DFT results

| Compound | Symmetry | Functional | E_f [eV per atom] |
|---|---|---|---|
| Ga4Te3Se3 | P1 | hybrid DFT (HSE06) | -0.6 |